SiH2CH3 adsorbed on Ni/Si-terminated NiSi(111) precovered with 8.6 CO per nm², 1.16 nm² cell by rev-vdW-DF2 (remark: the surface itself rearranges; the layer rearranges into a higher form than its reference, and a lower one may exist) → shortest adsorbate-surface Si-Si bond length 2.39 angstrom, length of the C–H bond in the adsorbed state 1.10 angstrom, length of the C–Si bond in the adsorbed state 1.87 angstrom, longest Si-H bond length in the adsorbate 1.50 angstrom